Calculated properties

Task: estimate the PET-OMat-S+D3(BJ) (machine-learned potential) result for the yttrium indium nitride Y₃InN₄ in R-3m, no. 166 ((0001)-plane biaxial strain: -1.2%).
Answer: elastic strain energy 4.613 meV atom⁻¹ and average of the two in-plane principal stresses (tension taken as positive) -4.493 GPa